First-principles data

| crystal | case | theory | remark | Arrhenius activation energy referenced to the adsorbed state at 250 °C [eV] | log10(k/s⁻¹) from the adsorbed state at 250 °C | log10 of the reaction probability per surface collision at 250 °C |
|---|---|---|---|---|---|---|
| bare tungsten(110) | reaction Hf(NMe2)4 → C8H23HfN4* + H* (by C-H scission; Hf(NMe2)4 = tetrakis(dimethylamido)hafnium) at a full inhibitor layer of trimethoxy(phenyl)silane (bound by SiPh(OMe)3 → SiC9H13O3* + ½ H2; 1.3 per nm²), cell footprint 1.48 nm², gas pressure set to 10 Pa | transition-state theory on rev-vdW-DF2//r2SCAN+rVV10 | not checked against measurements; with estimated vibrations | 0.69 | 1.9 | -9.3 |
| bare copper(111) | reaction [C6H13S]* + Hf(NMe2)4 → NMe2* + [C6H13S]Hf(NMe2)3 (Hf(NMe2)4 = tetrakis(dimethylamido)hafnium) at a full inhibitor layer of hexanethiol (bound by HexSH → C6H13S* + ½ H2; 6.1 per nm²), cell footprint 1.48 nm², gas pressure set to 10 Pa | transition-state theory on rev-vdW-DF2//r2SCAN+rVV10 | not checked against measurements; a surface atom is drawn up, over an unknown barrier; an inhibitor lifts off the surface, over an unknown barrier; from a constrained structure, not a true saddle; with estimated vibrations | 3.37 | -22.6 | -39.0 |